| compound | space group | functional | heat of formation [eV atom⁻¹] |
|---|---|---|---|
| FeSc2TiO5N | #187 | r2SCAN+U | -2.9 |